| Crystal | Symmetry | Case | Method | Remark | Result | observed |
|---|---|---|---|---|---|---|
| CaLaY₂Te₄ | Imma | Imma order with 62% unlike pairs | DFT (PBEsol) | - | bulk modulus 59 GPa | - |
| Ti₄CoCu₈Al₃ | P4/mmm | +1.6% biaxial strain in the (001) plane | DFT (PBEsol) | - | volume 13.2 Å³ per atom | - |
| Y₈FeSb₃Te₄ | R-3m | - | r2SCAN meta-GGA | - | energy of formation -1.23 eV per atom | - |
| Ni12In3Sn | P4/mmm | - | vdW-DF2 | - | density of states within about 0.4 eV of the Fermi level 1.180 states/eV per atom; largest spin moment on one atom 0.000 μB | - |
| PbNbF₆ | Fm-3m | - | DFT (PBEsol) | without LO-TO splitting | top optical phonon 582 cm⁻¹ | - |
| MnTiCl₆ | R-3 | - | r2SCAN meta-GGA | - | energy of formation -1.69 eV per atom | - |
| In₂Ga₂AsSb₃ | P4mm | - | AM05 | - | calculated band gap 0.00 eV | - |
| Cr₈InGa | P4/m | - | DFT (PBEsol) | - | calculated band gap 0.00 eV | - |
| InGa₃Al₂N₆ | C222 | -3% biaxial strain in the (001) plane, other dimensions held | evGW0@PBEsol | - | calculated smallest direct gap 3.417 eV | - |
| Zr₂Nb₂Ge₃ | C2/m | +0.75% biaxial strain in the (001) plane | DFT (PBEsol) | - | volume 18.2 Å³ per atom | - |
| MnPb3O8 | R-3m | - | ωB97X | - | calculated band gap 5.50 eV | - |
| FrAgSnCl2F4 | C2 | -0.8% biaxial strain in the (001) plane | DFT (PBEsol) | doubtful | hole mass (harmonic mean over directions) 5.841 m_e | - |
| Ti₅Ni₆Cu | Immm | - | MACE-MPA-0 (machine-learned potential) | - | lowest optical phonon at the zone centre (negative if imaginary) -50.49 cm⁻¹ | - |
| Li5HF4 | R-3m | +3% biaxial strain in the (0001) plane | HSE06 hybrid DFT | - | strain normal to the (0001) plane -0.932 % | - |
| δ′-niobium nitride | P6₃/mmc | at 1.5 GPa | r2SCAN meta-GGA | - | lattice constant a 2.921 Å; lattice constant c 5.840 Å; density 8.227 g/cm³; mean distance to the nearest neighbour 2.231 Å | NbN (hexagonal) at ambient pressure: density 8.43 g/cm³; NbN (δ (NbN II), hexagonal, P63/mmc) at ambient pressure: a = 2.968, c = 5.535 Å (X-ray powder diffraction) |
| C2N2Te | Cmce | at 3 GPa | r2SCAN+D3(BJ) | - | volume 18.3 Å³ per atom | - |